{"compound": "AlZn5Ag2", "space_group": "I4/mmm", "method": "PBEsol", "DOS within ~0.2 eV of E_F [states/eV per atom]": 0.315}
{"compound": "Y2TeS", "space_group": "R3m", "method": "HSE06", "remark": "doubtful: the average over energy may be far from the value at the Fermi level itself, and can even change the other way", "DOS within ~0.2 eV of E_F [states/eV per atom]": 0.137}
{"compound": "Sc6Ga2O", "space_group": "Fm-3m", "method": "rev-vdW-DF2", "DOS within ~0.2 eV of E_F [states/eV per atom]": 1.037}
{"compound": "Ba2RuRhGe2", "space_group": "P-4m2", "method": "PBEsol", "DOS within ~0.2 eV of E_F [states/eV per atom]": 0.584, "modulus of rigidity (Hill average) [GPa]": 22.05, "modulus of elasticity (Hill average) [GPa]": 53.04, "C11 [GPa]": 119.8, "C12 [GPa]": 42.67, "C13 [GPa]": 14.56}
{"compound": "SnNiSb", "space_group": "Pmn2_1", "method": "PBEsol", "DOS within ~0.2 eV of E_F [states/eV per atom]": 0.313, "isotropically averaged Drude plasma energy [eV]": 4.785, "ρ_0λ averaged over transport directions [10⁻¹⁶ Ω m²]": 17.12}
{"compound": "SnGe", "space_group": "R-3m", "method": "rSCAN", "DOS within ~0.2 eV of E_F [states/eV per atom]": 0.137}
{"compound": "GaZn2AuSr", "space_group": "Imm2", "method": "HSE12+SOC", "DOS within ~0.2 eV of E_F [states/eV per atom]": 0.392}
{"compound": "MoPt2-type Pt2W", "system": "uniaxially strained by -0.75% along [100]", "method": "PBEsol", "DOS within ~0.2 eV of E_F [states/eV per atom]": 0.545, "mean Fermi speed [10⁵ m/s]": 5.794, "strain energy E_s [meV/atom]": 1.038, "σ_uniaxial (tensile > 0) [GPa]": -3.163}
{"compound": "ZnCuMg6", "space_group": "I4/mmm", "method": "mBEEF", "DOS within ~0.2 eV of E_F [states/eV per atom]": 0.364}
{"compound": "AuBa2Sb", "space_group": "P4/mmm", "method": "vdW-DF3-opt1", "DOS within ~0.2 eV of E_F [states/eV per atom]": 0.343, "mean Fermi speed [10⁵ m/s]": 4.950}
{"compound": "CrSnS2", "space_group": "R-3m", "method": "MVS", "remark": "not the ground state", "DOS within ~0.2 eV of E_F [states/eV per atom]": 0.199, "mean Fermi speed [10⁵ m/s]": 8.096, "spin polarisation of the electronic states near the Fermi level [%]": 40.52, "largest local spin magnetic moment μ_spin [Bohr magnetons]": 3.035}
{"compound": "Mg3Y3AgSi2", "space_group": "P-62m", "method": "HSE06", "DOS within ~0.2 eV of E_F [states/eV per atom]": 0.240}
{"compound": "ZrNi2B2", "space_group": "I4/mmm", "method": "rVV10", "DOS within ~0.2 eV of E_F [states/eV per atom]": 0.580}
{"compound": "LuY3B4", "space_group": "Cm", "method": "HSE06", "DOS within ~0.2 eV of E_F [states/eV per atom]": 0.479}
{"compound": "MgPt5", "space_group": "Cmmm", "method": "PBEsol", "DOS within ~0.2 eV of E_F [states/eV per atom]": 0.800}
{"compound": "PtLa2Se", "space_group": "R-3m", "method": "LDA", "DOS within ~0.2 eV of E_F [states/eV per atom]": 0.615, "mean Fermi speed [10⁵ m/s]": 2.968}